First-principles data

W (Im-3m), In on W's site by PBEsol + defect scattering theory (remark: spin-orbit coupling would change it) -> residual resistivity increase per at.% of defects, dilute limit 8.03 μΩ cm per at.%
beta-Si3N4 (P63/m), Zn on Si's site, charge 0, spin 1, about Cs symmetry, nucleus: Zn with 4 N at 1.89 to 1.99 Å, part of the defect, 1.95 Å from the atom with the most spin by DD-PBE0 on HSE06 geometries (remark: the isotropic part lacks core polarization) -> isotropic hyperfine coupling constant of ⁶⁷Zn -17.6 MHz, Zn-67 anisotropic HFCC A_dip (A∥ = A_iso + 2A_dip) -0.82 MHz
gaseous Cu(acac)(N2), name: (acetylacetonato)(dinitrogen)copper by PBE0-D3(BJ)//ωB97X-D3(BJ) (remark: not checked against measurements) -> adiabatic IE 7.81 eV
layered hexagonal (held flat) AlN with Sc on 8.33% of the cation sites, clamped to the wurtzite phase's (0001) plane at +1% biaxial strain, one quasi-random Al44Sc4N48 cell by DFT (r2SCAN) (remark: not checked against measurements) -> lattice constant a 3.177 angstrom, c-axis lattice constant 4.379 angstrom
SiH3Cl/HfSi(210) (Si termination, lattice parameters b < c < a) by detailed balance with unit sticking on r2SCAN+rVV10//rev-vdW-DF2 (remark: the same calculation in rev-vdW-DF2 missed its lab check on binding energies) -> log10 of the rate constant for desorption in s⁻¹ at 200 °C -0.4, log10 of the rate constant for desorption in s⁻¹ at 300 °C 2.6, log10 of the rate constant for desorption in s⁻¹ at 400 °C 4.7
alpha-cristobalite SiO2 (101) surface, single silanol coverage 4.9 /nm², reaction O-Hf(MeCp)2(OMe)* + H2O → O-Hf(MeCp)2(OH)* + MeOH (co-reactant's ligand exchange; following O-H* + Hf(MeCp)2Me(OMe) → O-Hf(MeCp)2(OMe)* + CH4; the grafted Hf is bonded to one O of the surface), 1.63 nm² cell by transition-state theory on ωB97M-V//r2SCAN+rVV10 (remark: r2SCAN+rVV10 missed its lab check on barriers; a higher saddle may lie on the way) -> log10 of the reaction rate per free site in s⁻¹ from the gas at 1 Torr and 100 °C -9.1, log10 of the reaction rate per free site in s⁻¹ from the gas at 1 Torr and 200 °C -7.0, log10 of the reaction rate per free site in s⁻¹ from the gas at 1 Torr and 300 °C -5.6, log10 of the reaction rate per free site in s⁻¹ from the gas at 1 Torr and 400 °C -4.6, log10 of the rate constant in s⁻¹ from the adsorbed state at 100 °C -6.5, log10 of the rate constant in s⁻¹ from the adsorbed state at 200 °C -2.7
amorphous In-Ga oxide (In:Ga = 1:5), O atom (bonded to 3 Ga; 2.55 Å from the defect) at interstitial H (charge +1; as a hydroxyl; nearest metals Ga at 2.5 Å, Ga at 2.5 Å, Ga at 2.7 Å, Ga at 2.8 Å and Ga at 3.1 Å) by DFT (r2SCAN) (remark: such values missed their lab check; a learned potential made the glass) -> ¹⁷O quadrupole coupling constant (C_Q) 4.99 MHz, EFG asymmetry parameter η 0.27
the reaction CHNC(CH3)NC* + O* → CNC(CH3)NC* + OH* on Ru(0001) by harmonic transition-state theory on RPBE//rev-vdW-DF2 -> log10 k_fwd (s⁻¹ per site, unit coverages) at 200 °C -4.9, log10 k_fwd (s⁻¹ per site, unit coverages) at 300 °C -1.7, log10 k_fwd (s⁻¹ per site, unit coverages) at 400 °C 0.5, log10 kb (s⁻¹ per site, unit coverages) at 300 °C -0.5
intermediate complex on the reactant side of the transition state for the gas-phase insertion ScBr3 + SiCl2 → Sc(SiBrCl2)Br2, singlet by ωB97M-V//ωB97X-D3(BJ) (remark: not checked against measurements) -> 298 K enthalpy referenced to the isolated reactants -120.0 kJ/mol
aqueous conversion of [Hf(C6H6O7)(H2O)5]²⁺ (dodecahedral, singlet, ligand bound by 1 alcohol OH and 2 carboxyl O, protonated at carboxyl O and coordinated alcohol O) to [Hf(C6H6O7)(H2O)6]²⁺ (dodecahedral, singlet, ligand bound by 1 alcohol O and 1 carboxyl O, protonated at carboxyl O ×2), balanced by liquid water; ligand, in any protonation state: citrate by LC-ωPBE-D3(BJ)/SMD//B3LYP-D4 with no outer waters (remark: not checked against measurements) -> standard-state Gibbs free energy change (25 °C) 33.8 kJ/mol
Cu2O(100) with 5.6 bridging OH/nm² (model of native copper oxide), reaction [C2H5O]* + Ru(tmm)(CO)3 → [C2H5O]Ru(tmm)(CO)2* + CO (Ru(tmm)(CO)3 = tricarbonyl(trimethylenemethane)ruthenium) at a full inhibitor layer of ethanol (bound by EtOH + OH* → C2H5O* + H2O; 5.6 per nm²), 1.43 nm² cell, gas at 10 Pa by transition-state theory on HSE06-D3(BJ)//r2SCAN+rVV10 (remark: not checked against measurements; from a constrained structure, not a true saddle; the final products' energy is unknown; with estimated vibrations) -> log10 of net reaction events per site per second at 150 °C, disregarding competing reactions -49.4, log10 of net reaction events per site per second at 250 °C, disregarding competing reactions -40.1, log10 of net reaction events per site per second at 350 °C, disregarding competing reactions -33.8
N(CH3)3 on δ-Ni2Si(100), Ni-terminated, in the b < a < c axis setting by detailed balance with unit sticking on optB88-vdW//rev-vdW-DF2 (remark: the same calculation in rev-vdW-DF2 missed its lab check on binding energies) -> log10 of the rate constant for desorption in s⁻¹ at 200 °C 1.0, log10 of the rate constant for desorption in s⁻¹ at 300 °C 3.7, log10 of the rate constant for desorption in s⁻¹ at 400 °C 5.6
amorphous In-Ga-Zn oxide (In:Ga:Zn = 1:3:2), O atom (bonded to 2 Ga and 1 Zn; 2.85 Å from the defect) at interstitial H (charge +1; as a hydroxyl; nearest metals Ga at 2.3 Å, Zn at 2.4 Å, Ga at 3.3 Å, Zn at 3.3 Å and Zn at 3.4 Å) by LAK on r2SCAN geometries (remark: such values missed their lab check; a learned potential made the glass) -> ¹⁷O quadrupole coupling constant (C_Q) 5.85 MHz
Cl2 on amorphous Al2O3 with 7.2 OH/nm², coverage 0.90 per nm², intact by r2SCAN+rVV10 (remark: one small patch, and a learned potential made the glass; the surface is metastable, as it has a lower form) -> E_def(surface) 0.09 eV, molecular deformation energy on adsorption 0.07 eV, interaction term of the adsorption energy, with adsorbate and surface in their deformed geometries -0.82 eV, non-local van der Waals contribution to the adsorption energy -0.22 eV, ΔE_ZPE on adsorption 0.02 eV, highest harmonic ν̃ of the adsorbate 410 cm⁻¹
ZB InP, substitutional As on the P site, neutral by DFT (r2SCAN) -> isotropic on-site force constant of As 10.3 eV/Å²
cubic Ta (Im-3m), unsupported (111) film with a thickness of 1.15 nm, made, 12 atomic layers by DFT (r2SCAN) (remark: this method missed its lab check on elements' work functions; magnetic here, unlike the bulk, perhaps spuriously) -> WF 3.86 eV
wurtzite GaN with Ge on 12.5% of the cation sites and compensating vacancies on 4.17% of the cation sites, stress-free, one quasi-random Ga40Ge6N48 cell by r2SCAN+rVV10 (remark: this method missed its lab check) -> ordinary component of the high-frequency dielectric tensor, E ⊥ c 5.40, extraordinary component of the high-frequency dielectric tensor, E ∥ c 5.55
gaseous Zr(tBu)(OMe)3 by PBE0-D3(BJ) -> molecular dipole moment 1.91 D, HOMO energy level -5.87 eV, theoretical HOMO-LUMO energy gap 5.51 eV, zero-point vibrational energy 638.6 kJ/mol, S°(298 K) 586 J/(mol K), harmonic wavenumber of the strongest infrared band 1208 cm⁻¹
aluminum (100) surface, bare before adsorption, with 9.4 × 10¹⁴ F atoms/cm² adsorbed, 1.27 nm² cell by r2SCAN+rVV10 (remark: a rebuilt layer, which a real surface needn't reach; from a provisional projection) -> average ICOHP of the intact Al–Al back bonds before surface modification, for a lifted surface Al that binds 5 added F -2.57 eV, post-modification mean ICOHP of intact back-bonds to Al, for lifted surface Al bonded to 5 added F -0.62 eV
the gas-phase reaction La(iPrCp)3 + HF → La(iPrCp)2F + iPrCpH by PBE0-D3(BJ) (remark: not checked against measurements) -> molar enthalpy of reaction, Δ_rH_m, at 298 K -11.2 kJ/mol, reaction entropy at 298 K and 1 bar 71 J/(mol K)
hydrolytic cleavage of the B–F bond of [B(OH)F2–F]⁻ by aqueous acid (H3O⁺), 3 further explicit waters, etchant at 1 mol/L, dissociative path by ωB97M-V/SMD//B3LYP-D4 (remark: this method missed its lab check) -> Gibbs free energy of the reactant complex relative to the separated reactants at 25 °C 10.9 kJ/mol, Gibbs energy of the first transition state relative to the separated reactants (B-F breaks and H transfer, 25 °C) 71.4 kJ/mol, relative Gibbs free energy of the intermediate at 25 °C (bond broken and not replaced, separated reactants = 0) 69.4 kJ/mol, relative Gibbs energy of the post-reaction complex (25 °C, separated reactants as zero) 32.5 kJ/mol
the reaction CH3CH(CH3)CH3* → CH3CH(CH2)CH3* + H* on Al-terminated γ-TiAl(110) by harmonic transition-state theory on RPBE//rev-vdW-DF2 (remark: a lower minimum than the products' lies just after the saddle) -> log10 kb (s⁻¹ per site, unit coverages) at 300 °C 1.2
Mo grown pseudomorphically on Zn(0001), 1 monolayer by r2SCAN+rVV10 -> work function (WF) 5.60 eV, shortest adlayer–Zn(substrate) interatomic distance, first adlayer 2.76 angstrom, mean Bader charge per first-layer atom 0.04 e, layer-resolved Hirshfeld spin moment per atom of the top layer, absolute value 0.00 μ_B, surface-layer d-band centre with respect to the Fermi level -0.27 eV
model structure 2 for Si3N4 capped with SiO2, O atom (bonded to 2 Si at 1.64 to 1.66 Å with an angle of 138°; 2.1 Å into the amorphous SiO2 from the interface) in a stack by hybrid DFT (HSE06) (remark: one small model of the interface) -> IAO atomic charge of oxygen in the electronic ground state -0.91 e